[DFT (PBEsol)] Ni at the Σ7 (321)[-111] symmetric tilt grain boundary in bcc Mo, one solute atom per 0.93 nm² (remark: the same calculation in r2SCAN missed its lab check): E_seg at the most favorable segregation site, relative to a substitutional site in bulk Mo (negative if bound) = -1.29 eV